First-principles data

Ag2P2O5F2 [No. 15], conduction-band electrons / r2SCAN + SOC / Seebeck coefficient at 300 K (doping 1e+18 per cm³) -404 μV/K / Seebeck coefficient at 300 K (doping 1e+19 per cm³) -213 μV/K / Seebeck coefficient at 300 K (doping 1e+20 per cm³) -68 μV/K
Zr4GaN2 [Cmcm] / r2SCAN / superconducting gap 0.015 meV / London penetration depth 70 nm / coherence length 4500 nm / Sommerfeld coefficient with phonon enhancement 7.2 mJ/(K² mol of formula units) / states of both spins at Fermi level 0.33 per eV per atom / plasma energy 3.3 eV